DFT results

As2Te3, sheet | DFT-PBE | EA: 3.98 eV
BiOI, sheet, uniaxial Δa/a0 = +3% at fixed transverse dimensions, with a the shortest lattice vector | PBE0@PBE | EA: 4.26 eV
ordered Sb2Se1.5Te1.5, sheet, biaxially strained in plane by +3% | DFT-PBEsol (remark: doubtful) | EA: 4.73 eV
ZrSnS4, sheet | DFT-HSE06 | EA: 6.11 eV